{"compound": "hexagonal tungsten(IV) telluride", "space_group": "P63mc", "method": "LDA", "remark": "doubtful: it includes the strain energy of another functional's geometry", "formation enthalpy [eV atom⁻¹]": 0.09, "experiment": "WTe2 (Pmn21): formation enthalpy = -38 kJ/mol, or -0.131 eV/atom (single crystal, 298.15 K, fluorine combustion calorimetry)"}
{"compound": "orthorhombic PtCu4Ag2", "space_group": "Imm2", "method": "PET-OMAD-S (machine-learned potential)", "G_VRH [GPa]": 44.34, "VRH-averaged elastic modulus E [GPa]": 121.3, "Poisson's ratio (Voigt–Reuss–Hill average)": 0.368, "aggregate compressional wave velocity V_P [km s⁻¹]": 4.252, "polycrystalline transverse sound velocity [km s⁻¹]": 1.945, "Debye temperature from elastic constants [K]": 274.4}